Formula; Symmetry; Functional; Remark; Result
Cu₂Mg₇S₈; P3̄m1; r²SCAN; -; magnetic moment per atom 0.00 μB per atom
iron platinum gate electrode on amorphous silica; -; r²SCAN with HSE06 band edges; "a learned potential made the glass; doubtful"; p-type SBH 4.37 eV